Computed values

With r2SCAN+rVV10, we obtain for hexafluoroacetylacetone (enol) adsorbed on bare monoclinic HfO2(001) (coverage 0.95 per nm², intact) (remark: the surface is metastable, as it has a lower form; at best metastable, as a reacted form is lower in r2SCAN+rVV10; a bond of the surface opens) a shortest bond from adsorbate F to surface Hf of 2.37 Å, a shortest bond from adsorbate O to surface Hf of 2.16 Å, a shortest bond from adsorbate C to surface O of 1.35 Å, a shortest hydrogen bond (O-H···O, from the adsorbate's H to the acceptor) of 1.54 Å, a largest change in C-O bond length on adsorption of 0.165 Å and a largest change in C-C bond length on adsorption of 0.133 Å.